DFT results

AuTe2I (Pmma) (+0.5% uniaxial strain along [001]) was studied in DFT-PBE, where its energy relative to the unstrained structure equals 0.080 meV/atom and its axial stress under uniaxial loading (tensile positive) equals 0.161 GPa.

Within MACE-MPA-0 (machine-learned potential), Tl2ClI (Amm2) (-4.5% uniaxial strain along [100]) is found to have an energy relative to the unstrained structure of 2.911 meV/atom and an axial stress under uniaxial loading (tensile positive) of -0.501 GPa.

Within MEAM (force field), Fe2Co3Ni3 (P-4m2, #115) (+3% shear strain between [110] and [001]) is found to have an energy relative to the unstrained structure of 3.172 meV/atom and a shear component of the stress tensor of 3.002 GPa.

rutile-type ZrO2 (-0.5% biaxial strain in the (001) plane) was studied in MACE-MPA-0+D3(BJ) (machine-learned potential), where its energy relative to the unstrained structure equals 0.640 meV/atom and its mean in-plane stress (negative in compression) equals -1.577 GPa.

Within Stillinger-Weber (force field), ordered CdS0.5Se0.5 (Pm, #6) (-0.5% uniaxial strain along [100]) is found to have an energy relative to the unstrained structure of 0.182 meV/atom and an axial stress under uniaxial loading (tensile positive) of -0.455 GPa.

vacancy-ordered double perovskite Cs2TeCl6 (-0.5% uniaxial strain along [110]) was studied in PET-MAD-S 1.6 (machine-learned potential), where its energy relative to the unstrained structure equals 0.056 meV/atom and its axial stress under uniaxial loading (tensile positive) equals -0.100 GPa.

NbW2MoSe8 (Pmm2, #25) (-1.5% biaxial strain in the (010) plane) was studied in PBE+D3(BJ), where its energy relative to the unstrained structure equals 6.633 meV/atom and its mean in-plane stress (negative in compression) equals -3.511 GPa.

TiSiO4 (Cmmm, #65) (+2.4% uniaxial strain along [100], other dimensions held) was studied in DFT-PBE, where its energy relative to the unstrained structure equals 7.269 meV/atom and its axial stress under uniaxial loading (tensile positive) equals 10.52 GPa.

YAlO3 (R32) (+2.4% uniaxial strain along [1-100]) was studied in MACE-MPA-0 (machine-learned potential), where its energy relative to the unstrained structure equals 4.416 meV/atom and its axial stress under uniaxial loading (tensile positive) equals 4.969 GPa.

ordered Cd0.25Hg0.75Se0.5Te0.5 (Pm, #6) (-3.6% biaxial strain in the (001) plane, other dimensions held) was studied in Stillinger-Weber (force field), where its energy relative to the unstrained structure equals 26.52 meV/atom and its mean in-plane stress (negative in compression) equals -3.971 GPa.

ZrSiO4 (Imm2, #44) (+2.4% shear strain between [100] and [001]) was studied in rigid-ion Morse (force field), where its energy relative to the unstrained structure equals 0.664 meV/atom and its shear component of the stress tensor equals 0.356 GPa.

RbCdSb (P4/nmm) (+2.4% biaxial strain in the (001) plane) was studied in PET-OMAD-S+D3(BJ) (machine-learned potential), where its energy relative to the unstrained structure equals 5.271 meV/atom and its mean in-plane stress (negative in compression) equals 1.094 GPa.

Ni6GeSi5 (Pmm2, #25) (-3.6% biaxial strain in the (001) plane, other dimensions held) was studied in GFN1-xTB (tight binding) (remark: doubtful: it relaxed to a cell whose proportions differ from the given one's by over 8%), where its energy relative to the unstrained structure equals 19.99 meV/atom and its mean in-plane stress (negative in compression) equals -7.542 GPa.

Within MACE-MPA-0 (machine-learned potential), rutile TiO2 (P42/mnm, #136) (+2% uniaxial strain along [001]) is found to have an energy relative to the unstrained structure of 4.409 meV/atom and an axial stress under uniaxial loading (tensile positive) of 6.568 GPa.

MnFePtNi9 (Amm2) (+2.4% biaxial strain in the (001) plane) was studied in SevenNet-0 (machine-learned potential), where its energy relative to the unstrained structure equals 11.87 meV/atom and its mean in-plane stress (negative in compression) equals 6.869 GPa.

Within MEAM (force field), MnFeNi6 (P4/mmm, #123) (-3% biaxial strain in the (001) plane) is found to have an energy relative to the unstrained structure of 17.31 meV/atom and a mean in-plane stress (negative in compression) of -8.649 GPa.

An isolated sheet of ordered W0.5Mo0.5S2 (+0.5% biaxial strain in its plane) was studied in SevenNet-l3i5 (machine-learned potential), where its energy relative to the unstrained structure equals 0.752 meV/atom and its avg. in-plane σ_2D (tension > 0) equals 0.812 N/m.

fluorite-type CoSi2 (-1.5% biaxial strain in the (111) plane) was studied in PET-OMAD-S (machine-learned potential), where its energy relative to the unstrained structure equals 6.273 meV/atom and its mean in-plane stress (negative in compression) equals -5.078 GPa.

Within PET-MAD-S 1.6 (machine-learned potential), Ti3Ta2NbC6 (P3m1, #156) (+2.4% biaxial strain in the (0001) plane, other dimensions held) is found to have an energy relative to the unstrained structure of 21.73 meV/atom and a mean in-plane stress (negative in compression) of 13.11 GPa.

Within EAM (force field), W2Mo (Fmmm, #69) (+0.75% uniaxial strain along [010]) is found to have an energy relative to the unstrained structure of 1.037 meV/atom and an axial stress under uniaxial loading (tensile positive) of 2.800 GPa.

ordered Zr0.5Ti0.5O2 (I-4m2, #119) (+3% uniaxial strain along [001]) was studied in rigid-ion Morse (force field), where its energy relative to the unstrained structure equals 6.455 meV/atom and its axial stress under uniaxial loading (tensile positive) equals 5.261 GPa.

Within PET-OMat-S (machine-learned potential), IrIn (Pm-3m) (+1% biaxial strain in the (001) plane) is found to have an energy relative to the unstrained structure of -0.185 meV/atom and a mean in-plane stress (negative in compression) of 0.346 GPa.

Within MACE-MPA-0 (machine-learned potential), MoNiP2 (P-3m1, #164) (+1.6% biaxial strain in the (0001) plane, other dimensions held) is found to have an energy relative to the unstrained structure of 7.423 meV/atom and a mean in-plane stress (negative in compression) of 5.243 GPa.

FeAg (R-3m) (-0.8% biaxial strain in the (10-10) plane) was studied in EAM (force field), where its energy relative to the unstrained structure equals 1.155 meV/atom and its mean in-plane stress (negative in compression) equals -1.554 GPa.